Computed values

Task: estimate the DFT (r2SCAN) result for Ir2B3 (C2/m).
Answer: calculated energy gap 0.00 eV

Q: What does DFT (r2SCAN) give for EuScF6 (Fm-3m) (remark: the magnetic order is undecided)?
A: The net magnetization is 0.75 Bohr magnetons per atom.

Task: estimate the DFT (r2SCAN) result for Th2RuSi3 (Imm2).
Answer: volume per atom 20.6 Å³ per atom

Q: What does a fit to the RPA's screening (on r²SCAN's bands) give for LiAlH4 (I41/a)?
A: The range-separation parameter of the model dielectric function is 1.18 Å⁻¹.

Q: What does DFT (r2SCAN) give for wurtz-stannite Ag2MnSnS4?
A: The net magnetization is 0.00 Bohr magnetons per atom.

Task: estimate the r²SCAN+U+rVV10 result for RbV2Br7 (I41/amd).
Answer: net magnetization 0.40 Bohr magnetons per atom

Task: estimate the DFT (r2SCAN) result for Cu3Mn4F14 (P3).
Answer: net magnetization 0.81 Bohr magnetons per atom

Q: What does DFT (r2SCAN) give for Li2CoTe2 (Pmma)?
A: The calculated energy gap is 0.68 eV.